hydroxylated monoclinic ZrO2(-111), with 4.5 bridging OH per nm², reaction [C6H5N]H* + HfCl4 → [C6H5N]HfCl3* + HCl at a full inhibitor layer of aniline (bound by aniline + OH* → C6H6N* + H2O; 2.3 per nm²), less one molecule per cell,, 1.33 nm² cell by HSE06-D3(BJ)//r2SCAN+rVV10 (remark: not checked against measurements; a higher saddle may lie on the way; from a constrained structure, not a true saddle) → energy of the transition state with respect to the separated reactants -1.69 eV, activation barrier from the adsorbed state 1.59 eV
amorphous Si2N2O, reaction Si-O + HCl → Si-Cl + H-O of one molecule with one Si-O bond, at one 1.64 Å bond picked as typical, with the attacked Si bonded to 1 O and 3 N, and the leaving O to 2 Si at an angle of 126° to the bond by r2SCAN+rVV10 (remark: a learned potential made the glass) → ΔE_ZPE (free gas + empty glass → pre-reactive complex) 0.06 eV
α-Al2O3 (R-3c), point defect Cr_Al, spin magnetic moments of 4 and 5 μB in charge states -1 and -2, respectively by HSE06 + one-dimensional multiphonon theory (remark: other routes probably dominate; such values missed their lab check badly, and real capture can be far faster) → direct nonradiative multiphonon electron capture cross section at T = 300 K, initial charge state -1 3.7e-24 cm², direct nonradiative multiphonon electron capture cross section at T = 450 K, initial charge state -1 1.4e-22 cm², electron capture coefficient Cn at 300 K by direct multiphonon capture, initial charge state -1 7e-17 cm³/s, activation energy of the electron capture cross-section near 300 K, charge state -1 0.26 eV
the gas-phase dissociation RuO2I⁺ → RuOI⁺ + O by ωB97M-V//ωB97X-D3(BJ) (remark: not checked against measurements; unsure, as CCSD(T) disagrees; a ground state's spin is unsure; spin-contaminated) → dissociation energy at 0 K 3.74 eV
single Sb_Si defect 0.6 Å beneath the Si-terminated (111) surface of C54-TiSi2, off-site relaxation of Sb, indices for a cell with a < b < c by rev-vdW-DF2 (remark: the clean surface is partly reconstructed) → signed vertical distance of Sb above the clean slab's top atoms 0.17 Å, off-centre displacement of the antimony atom 0.83 Å, shortest d(Sb–Si) 2.67 Å, shortest d(Sb–Ti) 2.68 Å, q_Bader(Sb) -0.53 e, maximum atomic displacement d_max in the host 0.13 Å
clean Mo(110) surface, (diisopropylamino)silane adsorbed on a full inhibitor layer of (dimethylamino)trimethylsilane (bound by SiMe3(NMe2) → SiC5H14N* + ½ H2; 2.0 per nm²), surface cell area 1.54 nm², p = 10 Pa by transition-state theory on rev-vdW-DF2//r2SCAN+rVV10 (remark: not checked against measurements; its electronic state is in doubt; with estimated vibrations) → log10 θ_mol,eq (fractional, non-reactive) at 250 °C -11.1
isolated neutral He–Ba atom pair, lowest-lying state found, unrestricted orbitals by scalar-relativistic r2SCAN → expectation value of the total spin-squared operator S² at r = 3.75 Å 0.29, expectation value of the total spin-squared operator S² at r = 4 Å 0.00
non-crystalline In–Ga–Zn oxide with [In]:[Ga]:[Zn] = 2:3:1, O atom (bonded to 2 In and 1 Ga; 3.60 Å from the defect) at an O vacancy (charge 0; the missing O was bonded to 1 In and 2 Ga; nearest metals Ga at 1.5 Å, Ga at 1.5 Å, In at 2.3 Å, Ga at 2.7 Å and Ga at 3.5 Å) by r²SCAN (remark: not checked against measurements; a learned potential made the glass; with the core hole its sign may differ) → O 1s binding energy shift in the initial-state approximation, relative to the O mean in the pristine film 0.32 eV, initial-state ΔBE(O 1s) vs. the same atom without the defect 0.08 eV
gas-phase ligand exchange between Al(C2H5)3 and SiH2Cl2 to form Al(C2H5)2Cl and SiH2ClCH2CH3 by transition-state theory with Eckart tunneling on ωB97M-V//ωB97X-D3(BJ) (remark: not checked against measurements) → log10(k∞/k_coll) at 100 °C -13.3, log10(k∞/k_coll) at 200 °C -11.9, log10(k∞/k_coll) at 300 °C -10.9, log10(k∞/k_coll) at 400 °C -10.2
amorphous InZnO_x (In/Zn = 1/3), Zn atom (neighbours O at 1.94, 1.94, 2.00 and 2.14 Å; nearest metal Zn at 2.90 Å; 3.81 Å from the defect) at interstitial H (charge +1; as a hydroxyl; nearest metals Zn at 2.3 Å, Zn at 2.4 Å, Zn at 2.4 Å, Zn at 2.6 Å and Zn at 2.6 Å) by HSE06 ΔSCF on r2SCAN geometries (remark: not checked against measurements; a learned potential made the glass; without the cell's charged background, about 0.2 eV higher per unit of positive charge) → core-electron binding energy shift ΔCEBE of Zn 2p from the Zn mean in the defect-free film 0.32 eV
an extra Cl atom in amorphous Ti37Al27C36, mean over cells by r²SCAN (remark: not checked against measurements; a learned potential made the glass) → zero-point correction to the activation energy of permeation (from Cl2 gas) 0.02 eV
Cl_O in amorphous In-Ga-Zn-O (In:Ga:Zn = 1:3:2), average over sites by HSE06 (relaxed in HSE06) (remark: a learned potential made the glass; not checked against measurements; some of its traps are shallow in r2SCAN, and may ionise in a larger cell) → (1+/1-) charge transition level below the CBM -0.16 eV
gas-phase reaction SeMe2 + H2O → SeMe(OH) + CH4 by ωB97M(2)//PBE0-D3(BJ) (remark: not checked against measurements; the barrier from the reactants' complex may be much higher) → one-step enthalpic barrier at 298 K, measured from the isolated reactants 354.5 kJ mol⁻¹
SiHBr3* → SiBr3* + H* on the Si-terminated tetragonal WSi2(112) surface by RPBE//rev-vdW-DF2 → energy of the activated complex relative to the reactant in the gas phase 0.77 eV
amorphous In-Ga-Zn oxide (In:Ga:Zn = 2:1:2), O atom (of those within 4 Å) whose 1s level changes most at an O vacancy (charge 0) by HSE06 ΔSCF on r2SCAN geometries (remark: not checked against measurements; a learned potential made the glass; some sites may ionize in a larger cell) → site-averaged O 1s CLS (16 sites, site BE minus mean O BE in the defect-free film) 0.00 eV, lowest of 16 site-resolved oxygen 1s binding-energy shifts, with the oxygen mean in the defect-free film taken as zero -0.53 eV, maximum ΔEB(O 1s) over 16 sites, referenced to the mean for O in the defect-free film 0.50 eV, 1σ spread of the O 1s core-level binding-energy shift over 16 sites 0.29 eV, mean O 1s binding-energy shift of the 4 sites coordinated by 2 Ga and 1 Zn, referenced to the mean for O in the defect-free film 0.12 eV, mean O 1s binding-energy shift of the 4 sites coordinated by 2 In and 2 Zn, referenced to the mean for O in the defect-free film 0.06 eV
gas-phase oxidative addition Ru(C2H5)Cp(CO) + H2O → RuH(C2H5)Cp(OH)(CO) by PBE0-D3(BJ)//ωB97X-D3(BJ) (remark: the same calculation in ωB97M-V missed its lab check on activation energies) → enthalpy of the singlet transition state relative to the separated reactants at 298 K 99.0 kJ mol⁻¹